formula & space group & case & theory & remark & result \\
\hline
monoclinic hafnium oxide & - & defect pair of a lutetium-on-hafnium substitution and copper in an interstitial position, charge state +2 & r2SCAN & such values missed their lab check & initial-state O 1s binding-energy shift from the perfect crystal (one atom 1.4 Å from the defect's centre, the lower in value of 2 sorts there) 1.55 eV; initial-state O 1s binding-energy shift from the perfect crystal (one atom 1.4 Å from the defect's centre, the higher in value of 2 sorts there) 1.65 eV; initial-state O 1s binding-energy shift from the perfect crystal (one atom 2.3 Å from the defect's centre) 0.25 eV; initial-state O 1s binding-energy shift from the perfect crystal (one atom 2.6 Å from the defect's centre) 0.09 eV; initial-state O 1s binding-energy shift from the perfect crystal (one atom 2.8 Å from the defect's centre) 0.25 eV; initial-state O 1s binding-energy shift from the perfect crystal (one atom 3.0 Å from the defect's centre) 0.50 eV \\
monoclinic zirconia & #14 & defect pair of a magnesium-on-zirconium substitution and a scandium-on-zirconium substitution, charge state -1 & r2SCAN & such values missed their lab check & initial-state O 1s binding-energy shift from the perfect crystal (one atom 3.1 Å from the defect's centre, the 3rd highest in value of 3 sorts there) -0.32 eV; initial-state O 1s binding-energy shift from the perfect crystal (one atom 3.1 Å from the defect's centre, the 2nd highest in value of 3 sorts there) -0.21 eV; initial-state O 1s binding-energy shift from the perfect crystal (one atom 3.1 Å from the defect's centre, the highest in value of 3 sorts there) 2.10 eV; initial-state O 1s binding-energy shift from the perfect crystal (one atom 3.2 Å from the defect's centre) -0.54 eV; initial-state O 1s binding-energy shift from the perfect crystal (one atom 3.8 Å from the defect's centre) -0.23 eV; initial-state O 1s binding-energy shift from the perfect crystal (one atom 3.9 Å from the defect's centre) -0.39 eV \\